Simulation summary

According to r2SCAN meta-GGA, polar orthorhombic (Pca21) Hf0.5Zr0.5O2 (stress-free, one quasi-random Hf16Zr16O64 cell, uniform polarization reversal with the polar and spacer layers swapping roles) (remark: not checked against measurements) has a spontaneous polarization Ps (half the switched charge along c) of 52.0 μC cm⁻².